First-principles data

| crystal | space group | system | theory | remark | formation energy per atom [eV atom⁻¹] | lab value |
|---|---|---|---|---|---|---|
| orthorhombic W2MoO9 | Cmmm, #65 | - | r²SCAN | - | -2.16 | - |
| orthorhombic In2GaP3 | Cmcm, #63 | - | GGA-PBEsol | - | 0.02 | - |
| Cu2InAlO4 | P2/m | - | GGA-PBEsol | - | -1.61 | - |
| rhombohedral ReTaS2Se2 | R3m, #160 | - | MACE-MPA-0 (machine-learned potential) | doubtful: it includes the strain energy of another functional's geometry | -0.54 | - |
| tetragonal lithium indate | P4_12_12, #92 | - | DFT-LDA | - | -1.89 | - |
| rhombohedral Pd2TaScSi2 | R3m, #160 | - | GGA-PBEsol | doubtful: it includes the strain energy of another functional's geometry | -0.62 | - |
| trigonal MoSnSSe3 | P3m1, #156 | - | r2SCAN+rVV10 | doubtful: it includes the strain energy of another functional's geometry | -0.36 | - |
| trigonal CoFeSi | P-3m1, #164 | - | PET-OMat-S (machine-learned potential) | - | -0.42 | - |
| Fe2Ni | Cmcm | - | GGA-PBE | - | 0.01 | - |
| tetragonal Ta3Be2 | P4/mbm, #127 | - | DFT-LDA | - | -0.15 | - |
| tetragonal NiCo5Ru2 | P4/mmm, #123 | - | GGA-PBE | doubtful: it includes the strain energy of another functional's geometry | 0.14 | - |
| cubic Ca4Cl5F3 | P-43m, #215 | - | DFT-LDA | doubtful: it includes the strain energy of another functional's geometry | -3.11 | - |
| cubic AlCuRu | F-43m, #216 | - | MS2 | - | 0.26 | - |
| tetragonal Ti2Ge2SeS | P4mm, #99 | - | PET-OMAD-S (machine-learned potential) | - | -0.92 | - |
| tetragonal Zr2BaSrO6 | P4/mmm, #123 | - | r²SCAN | - | -3.62 | - |
| tetragonal Sn2LaKSe6 | P4/mmm, #123 | - | PET-OMAD-S (machine-learned potential) | - | -0.71 | - |
| K3Cl2I | P-6m2 | - | DFT-LDA | - | -1.95 | - |
| Ru4PbSi3 | R3 | - | GGA-PBE | doubtful: it includes the strain energy of another functional's geometry | -0.18 | - |
| Sm2Cr7C3 | Cmmm | - | GGA-PBE | - | 0.12 | - |
| RhPtAl2 | P4/mmm | - | GGA-PBEsol | - | -0.99 | - |
| orthorhombic SnAg3 | - | - | MACE-MPA-0 (machine-learned potential) | - | -0.02 | formation enthalpy = -16.8 kJ/mol (298 K) |
| orthorhombic Pb2SrBaO6 | Pmma, #51 | Pmma ordered phase, 67% dissimilar pairs | PBEsol+D3(BJ) | doubtful: it includes the strain energy of another functional's geometry | -1.87 | - |
| hexagonal In2ZnLa2Li | P-6m2, #187 | - | GGA-PBE | - | -0.39 | - |
| hexagonal KGeAsCl2 | P-6m2, #187 | - | r²SCAN | doubtful: it includes the strain energy of another functional's geometry | -0.80 | - |
| monoclinic NiCoFe2 | P2/m, #10 | - | GGA-PBEsol | - | 0.04 | - |
| Ta4Al3C6 | P63/mmc | - | GGA-PBEsol | - | -0.39 | - |
| NbTiS4 | Pmn21 | - | GGA-PBEsol | - | -1.11 | - |
| orthorhombic InB2P3 | Cmcm, #63 | - | MACE-MPA-0 (machine-learned potential) | doubtful: it includes the strain energy of another functional's geometry | 0.25 | - |
| W3NbS6Se2 | P3m1 | - | MACE-MPA-0 (machine-learned potential) | doubtful: it includes the strain energy of another functional's geometry | -0.76 | - |
| Mo2SeS3 | - | two-dimensional (2D) nanosheet | r2SCAN+rVV10 | doubtful: it includes the strain energy of another functional's geometry | -0.90 | - |
| rhombohedral BST 50/50 | R3m, #160 | - | SevenNet-l3i5+D3(BJ) (machine-learned potential) | - | -3.20 | - |
| trigonal GaInAs2 | P3m1, #156 | - | GGA-PBE | - | -0.26 | - |